TiTa2Nb [P4/mmm] by r2SCAN -> colour CIELAB (L*) 72, colour CIELAB (a*) 13, colour CIELAB (b*) -1, colour CIELAB (C*) 13
TiRh5Si [P4/mmm] by r2SCAN -> colour CIELAB (L*) 79, colour CIELAB (a*) 0.00, colour CIELAB (b*) -9, colour CIELAB (C*) 9
La₂Cu₃ZnGe₄ [P4̄m2, no. 115] by r2SCAN -> colour CIELAB (L*) 77, colour CIELAB (a*) -1, colour CIELAB (b*) 0.00, colour CIELAB (C*) 1
Nb2V2Mo3 [C2/m] by r2SCAN -> colour CIELAB (L*) 83, colour CIELAB (a*) 0.00, colour CIELAB (b*) 3, colour CIELAB (C*) 3
Ba₃Pt₇Au₂ [R3̄m, no. 166] by r2SCAN -> colour CIELAB (L*) 79, colour CIELAB (a*) 0.00, colour CIELAB (b*) 5, colour CIELAB (C*) 5
ScHf2Ru3 [P4/mmm] by r2SCAN -> colour CIELAB (L*) 75, colour CIELAB (a*) 3, colour CIELAB (b*) 6, colour CIELAB (C*) 6
Ca₂Au₇Ga [P4̄m2, no. 115] by r2SCAN -> colour CIELAB (L*) 81, colour CIELAB (a*) 2, colour CIELAB (b*) 15, colour CIELAB (C*) 16
LaHf2CuP4 [Cmcm] by r2SCAN -> colour CIELAB (L*) 75, colour CIELAB (a*) 0.00, colour CIELAB (b*) -1, colour CIELAB (C*) 1
La2GeP [Cmcm] by r²SCAN+rVV10 -> colour CIELAB (L*) 67, colour CIELAB (a*) -1, colour CIELAB (b*) -1, colour CIELAB (C*) 1
SrYZn₂ [P4/mmm, no. 123] by r2SCAN -> colour CIELAB (L*) 75, colour CIELAB (a*) 3, colour CIELAB (b*) -6, colour CIELAB (C*) 7
CaLaNiO4 [I4mm] by r²SCAN+U -> colour CIELAB (L*) 39, colour CIELAB (a*) 1, colour CIELAB (b*) -4, colour CIELAB (C*) 4
Mg₂Rh [P6̄2m, no. 189] by r2SCAN -> colour CIELAB (L*) 80, colour CIELAB (a*) 1, colour CIELAB (b*) 2, colour CIELAB (C*) 2
ordered Ag₂Te₀.₅S₀.₅ [Imma, no. 74] by r2SCAN -> colour CIELAB (L*) 60, colour CIELAB (a*) 5, colour CIELAB (b*) 2, colour CIELAB (C*) 6
Zr₇Ir₃ [P6₃mc, no. 186] by r2SCAN -> colour CIELAB (L*) 80, colour CIELAB (a*) 0.00, colour CIELAB (b*) 5, colour CIELAB (C*) 5
Sc₄PtZn₃ [P4/mmm, no. 123] by r2SCAN -> colour CIELAB (L*) 74, colour CIELAB (a*) 1, colour CIELAB (b*) 7, colour CIELAB (C*) 7
La₃Si₃Cl₂ [C2/m, no. 12] by r²SCAN+rVV10 -> colour CIELAB (L*) 67, colour CIELAB (a*) 2, colour CIELAB (b*) -1, colour CIELAB (C*) 2
RbHg3F9 [P6/mmm] by r2SCAN -> colour CIELAB (L*) 53, colour CIELAB (a*) 7, colour CIELAB (b*) 34, colour CIELAB (C*) 35
Ba₃Mg₂Zn₄ [C2/m, no. 12] by r2SCAN -> colour CIELAB (L*) 78, colour CIELAB (a*) 9, colour CIELAB (b*) 3, colour CIELAB (C*) 9
TiMoGa₆ [P4/mmm, no. 123] by r2SCAN -> colour CIELAB (L*) 78, colour CIELAB (a*) -1, colour CIELAB (b*) -1, colour CIELAB (C*) 1
Ca₂AgAu₇ [P4̄m2, no. 115] by r2SCAN -> colour CIELAB (L*) 77, colour CIELAB (a*) -1, colour CIELAB (b*) 13, colour CIELAB (C*) 13
Zr₂TiC₃ [P3̄m1, no. 164] by r2SCAN -> colour CIELAB (L*) 72, colour CIELAB (a*) 1, colour CIELAB (b*) 3, colour CIELAB (C*) 4
Y₂ZnAl₃ [Fmmm, no. 69] by r2SCAN -> colour CIELAB (L*) 73, colour CIELAB (a*) 2, colour CIELAB (b*) -4, colour CIELAB (C*) 5
Cu3ZnCo4O12 [Im-3] by r²SCAN+U -> colour CIELAB (L*) 66, colour CIELAB (a*) -2, colour CIELAB (b*) 0.00, colour CIELAB (C*) 2
Y₃S₄ [C2/m, no. 12] by r2SCAN -> colour CIELAB (L*) 36, colour CIELAB (a*) 1, colour CIELAB (b*) -13, colour CIELAB (C*) 13